Calculated properties

With PBEsol, we obtain for a neutral missing chlorine atom in a sheet of CaCl2O4 (28-atom supercell, referenced to the pure elements) an E_f of 1.04 eV.
With r2SCAN, we obtain for AuBaBi2Pt in P21/m, monoclinic a heat of formation of -0.66 eV atom⁻¹.